{"formula": "InAgCa2", "sg": "P4/mmm", "xc": "r2SCAN+SOC", "electronic DOS in a window of about ±0.2 eV centered on the Fermi energy [states/eV per atom]": 0.614}
{"formula": "ordered Ga0.5Al1.5NSb", "sg": "P3m1", "xc": "vdW-DF-cx", "electronic DOS in a window of about ±0.2 eV centered on the Fermi energy [states/eV per atom]": 0.226}